Computed values

WMo2 (P4/mmm), on the lattice of TaMo2; GGA-PBEsol; D(E) averaged from about 0.2 eV below to about 0.2 eV above E_F: 0.551 states/eV per atom; Drude plasma energy ħω_p averaged over directions: 7.589 eV; Drude plasma frequency for light polarized in the basal plane: 7.599 eV; unscreened plasma frequency along c: 7.568 eV; (ρλ)_avg over directions: 7.051 10⁻¹⁶ Ω m²; basal-plane ρλ: 7.120 10⁻¹⁶ Ω m²
VWS₃Se (P3m1), +1.5% biaxial strain in the (0001) plane, other dimensions held; r²SCAN+D3(BJ); mean nearest-neighbour (NN) spacing: 2.414 Å; shortest V–neighbor distance in the first coordination shell: 2.376 Å; longest V bond length in the first coordination shell: 2.379 Å
VCr₂S₆ (vanadium chromium sulfide) (P-31m); DFT-LDA; net magnetic moment μ: 0.56 μB per atom
intermetallic YPtSn (P6₃mc); r²SCAN; density ρ: 10.04 g/cm³; mean nearest-neighbour (NN) spacing: 2.815 Å; lattice parameter along the a axis: 4.608 Å; c-axis lattice parameter: 7.246 Å; mean bond length between the Pt site and its 7 nearest neighbours: 2.877 Å
SrK₂O₂ (strontium potassium oxide) (C2/m); HSE12; theoretical band gap E_g: 1.69 eV
intermetallic Ba₂CuZnSn₂ (P-6m2); TM (remark: doubtful: it includes the strain energy of another functional's geometry); heat of formation: -0.45 eV per atom
Hg₂SeTe (P3m1); PET-OMAD-S (machine-learned potential) (remark: without LO-TO splitting); highest optical phonon frequency at Γ: 168 1/cm
RbHSe (P2₁/m); GGA-PBEsol; electron effective mass: 0.32 m_0
MgPbSe₂ (magnesium lead selenide) (Pmn2₁); LAK (remark: doubtful: it includes the strain energy of another functional's geometry); heat of formation: -0.90 eV per atom
CdSrNBr (R-3m); r²SCAN+D3(BJ); average ε_∞: 5.754; static refractive index n(0) averaged over directions: 2.399
Ta3Sn (Pm-3n); GGA-PBEsol; D(E) averaged from about 0.4 eV below to about 0.4 eV above E_F: 1.020 states/eV per atom; highest Gamma-point phonon wavenumber of the calculated cell: 187.7 1/cm
L12 Ni₃Ge; r²SCAN; D(E) averaged from about 0.4 eV below to about 0.4 eV above E_F: 0.640 states/eV per atom
Cu₂GaAlTe₄ (copper gallium aluminum telluride) (I-42m); DFT-LDA (remark: doubtful: it includes the strain energy of another functional's geometry); heat of formation: -0.25 eV per atom
NbAg₂LiSe₂S₂ (P2); vdW-DF3-opt1; E_mix (ref. LiAg₂NbSe₄ and LiAg₂NbS₄, both P-42m): -3.213 meV/atom
Be₃MgSe₃Te (Pmm2); r²SCAN; electron effective mass: 0.36 m_0
double perovskite TaLa₂LiO₆; vdW-DF (remark: doubtful: it includes the strain energy of another functional's geometry); heat of formation: -3.34 eV per atom